Computed values

low-density amorphous InGaZnO4 (5.24 g/cm³), O atom (bonded to 1 Ga and 3 Zn; 3.89 Å from the defect) at interstitial H (charge +1; as a hydroxyl; nearest metals Ga at 2.3 Å, Zn at 2.6 Å, Zn at 2.8 Å, Ga at 3.3 Å and In at 3.5 Å) by LAK on r2SCAN geometries (remark: such values missed their lab check; a learned potential made the glass) => quadrupole coupling C_Q of ¹⁷O -2.20 MHz